formula & case & theory & remark & log10 of net reaction events per site per second at 150 °C, disregarding competing reactions & log10 of net reaction events per site per second at 250 °C, disregarding competing reactions & log10 of net reaction events per site per second at 350 °C, disregarding competing reactions \\
\hline
methylated amorphous SiO2 (a model of SiOCH), with 2.8 Si-CH3 and 1.4 OH per nm² & reaction Ru(PhEt)(Et-chd) → Ru(PhEt)* + Et-chd (Ru(PhEt)(Et-chd) = (1-ethyl-1,4-cyclohexadiene)(ethylbenzene)ruthenium) at a full inhibitor layer of butylphosphonic acid (bound by BuPO3H2 + OH* → PC4H10O3* + H2O; 0.7 per nm²), 1.45 nm² cell, gas at 10 Pa & transition-state theory on rev-vdW-DF2//r²SCAN+rVV10 & not checked against measurements; no saddle was found; one patch of a glass that a learned potential made; the products lie above the transition state; the slab may have a lower form; with estimated vibrations & -39.5 & -31.9 & -26.8 \\